1. Pd2TmSi2 in I4/mmm: PBEsol, quasi-harmonic to first order linear thermal expansivity α averaged from 300 K to 1000 K using the PBEsol functional 11.8 ×10⁻⁶ K⁻¹, PBEsol coefficient of linear thermal expansion (CLTE) at 300 K, averaged over the three axes 11.2 ×10⁻⁶ K⁻¹, thermodynamic Gruneisen parameter γ_th from PBEsol at T = 300 K 2.04, PBEsol temperature derivative of pressure at constant volume at 300 K 4.77 MPa/K
2. HgZr2N in P63/mmc: PBEsol, quasi-harmonic to first order linear thermal expansivity α averaged from 300 K to 1000 K using the PBEsol functional 8.2 ×10⁻⁶ K⁻¹, PBEsol coefficient of linear thermal expansion (CLTE) at 300 K, averaged over the three axes 7.6 ×10⁻⁶ K⁻¹, thermodynamic Gruneisen parameter γ_th from PBEsol at T = 300 K 1.53
3. Tb2NiAsP in P63/mmc: PBEsol, quasi-harmonic to first order linear thermal expansivity α averaged from 300 K to 1000 K using the PBEsol functional 9.5 ×10⁻⁶ K⁻¹, PBEsol coefficient of linear thermal expansion (CLTE) at 300 K, averaged over the three axes 9.0 ×10⁻⁶ K⁻¹, thermodynamic Gruneisen parameter γ_th from PBEsol at T = 300 K 1.47, PBEsol temperature derivative of pressure at constant volume at 300 K 2.98 MPa/K
4. Pb3La4 in I-43d: PBEsol, quasi-harmonic to first order linear thermal expansivity α averaged from 300 K to 1000 K using the PBEsol functional 10.6 ×10⁻⁶ K⁻¹, PBEsol coefficient of linear thermal expansion (CLTE) at 300 K, averaged over the three axes 10.7 ×10⁻⁶ K⁻¹, thermodynamic Gruneisen parameter γ_th from PBEsol at T = 300 K 1.24, PBEsol temperature derivative of pressure at constant volume at 300 K 1.55 MPa/K
5. LuLa7 in P-6m2: PBEsol, quasi-harmonic to first order linear thermal expansivity α averaged from 300 K to 1000 K using the PBEsol functional 8.2 ×10⁻⁶ K⁻¹, PBEsol coefficient of linear thermal expansion (CLTE) at 300 K, averaged over the three axes 7.3 ×10⁻⁶ K⁻¹, thermodynamic Gruneisen parameter γ_th from PBEsol at T = 300 K 0.49, PBEsol temperature derivative of pressure at constant volume at 300 K 0.63 MPa/K
6. GaNb5Sb2 in I4/mcm: PBEsol, quasi-harmonic to first order linear thermal expansivity α averaged from 300 K to 1000 K using the PBEsol functional 8.4 ×10⁻⁶ K⁻¹, PBEsol coefficient of linear thermal expansion (CLTE) at 300 K, averaged over the three axes 8.0 ×10⁻⁶ K⁻¹, thermodynamic Gruneisen parameter γ_th from PBEsol at T = 300 K 1.90, PBEsol temperature derivative of pressure at constant volume at 300 K 4.20 MPa/K
7. rocksalt erbium monosulfide: PBEsol, quasi-harmonic to first order linear thermal expansivity α averaged from 300 K to 1000 K using the PBEsol functional 11.6 ×10⁻⁶ K⁻¹, PBEsol coefficient of linear thermal expansion (CLTE) at 300 K, averaged over the three axes 10.8 ×10⁻⁶ K⁻¹, thermodynamic Gruneisen parameter γ_th from PBEsol at T = 300 K 1.82, PBEsol temperature derivative of pressure at constant volume at 300 K 3.57 MPa/K
8. DyCoIn5 in P4/mmm: PBEsol, quasi-harmonic to first order linear thermal expansivity α averaged from 300 K to 1000 K using the PBEsol functional 15.2 ×10⁻⁶ K⁻¹, PBEsol coefficient of linear thermal expansion (CLTE) at 300 K, averaged over the three axes 14.8 ×10⁻⁶ K⁻¹, thermodynamic Gruneisen parameter γ_th from PBEsol at T = 300 K 1.81, PBEsol temperature derivative of pressure at constant volume at 300 K 3.43 MPa/K
9. B2 HgHo: PBEsol, quasi-harmonic to first order linear thermal expansivity α averaged from 300 K to 1000 K using the PBEsol functional 12.8 ×10⁻⁶ K⁻¹, PBEsol coefficient of linear thermal expansion (CLTE) at 300 K, averaged over the three axes 12.8 ×10⁻⁶ K⁻¹, thermodynamic Gruneisen parameter γ_th from PBEsol at T = 300 K 1.68
10. SmPdP in P63/mmc: PBEsol, quasi-harmonic to first order linear thermal expansivity α averaged from 300 K to 1000 K using the PBEsol functional 10.0 ×10⁻⁶ K⁻¹, PBEsol coefficient of linear thermal expansion (CLTE) at 300 K, averaged over the three axes 9.4 ×10⁻⁶ K⁻¹, thermodynamic Gruneisen parameter γ_th from PBEsol at T = 300 K 1.62, PBEsol temperature derivative of pressure at constant volume at 300 K 3.33 MPa/K
11. TaNb4Sb2Te2 in Cm: PBEsol, quasi-harmonic to first order linear thermal expansivity α averaged from 300 K to 1000 K using the PBEsol functional 8.6 ×10⁻⁶ K⁻¹, PBEsol coefficient of linear thermal expansion (CLTE) at 300 K, averaged over the three axes 8.2 ×10⁻⁶ K⁻¹, thermodynamic Gruneisen parameter γ_th from PBEsol at T = 300 K 1.34, PBEsol temperature derivative of pressure at constant volume at 300 K 2.54 MPa/K
12. NaBaOs4P4 in Cmmm: PBEsol, quasi-harmonic to first order linear thermal expansivity α averaged from 300 K to 1000 K using the PBEsol functional 14.0 ×10⁻⁶ K⁻¹, PBEsol coefficient of linear thermal expansion (CLTE) at 300 K, averaged over the three axes 13.4 ×10⁻⁶ K⁻¹, thermodynamic Gruneisen parameter γ_th from PBEsol at T = 300 K 1.31